1. wurtzite Al0.75Sc0.25N with 8.33% Ca and 8.33% Ti on the cation sublattice, cell and ions relaxed to zero stress, single Al28Sc12Ti4Ca4N48 SQS cell: HSE (remark: not checked against measurements) unit-cell dimension a 3.304 Å, c-axis lattice parameter 5.015 Å
2. gaseous NHEt, name: ethylaminyl radical: binary-encounter-Bethe (BEB) theory on Hartree-Fock orbitals with an ωB97M-V threshold (remark: not checked against measurements; its ionization threshold is unsure) Maxwellian electron-impact ionization rate coefficient at Te = 2 eV 9.6e-17 m³/s, Maxwellian electron-impact ionization rate coefficient at Te = 3 eV 9.6e-16 m³/s, Maxwellian electron-impact ionization rate coefficient at Te = 5 eV 7.5e-15 m³/s, Maxwellian electron-impact ionization rate coefficient at Te = 10 eV 4.5e-14 m³/s
3. free pair of neutral sulfur and bromine atoms, most stable electronic state found, E = 0 for the dissociated atoms: scalar-relativistic MP2 (remark: not checked against measurements) interaction energy ΔE_int at 1.5 Å 8.282 eV, interaction energy ΔE_int at 1.6 Å 3.651 eV, interaction energy ΔE_int at 1.8 Å -0.947 eV, interaction energy ΔE_int at 2 Å -2.365 eV
4. P21/c Hf0.5Zr0.5O2 with 6.25% of the cations replaced by Co, charge-balanced by O vacancies at 3.12% site concentration, cell and ions relaxed to zero stress, single Hf15Zr15Co2O62 SQS cell: r2SCAN+rVV10 effective number of nearest neighbors of O 3.4, mean bond length of oxygen atoms 2.127 Å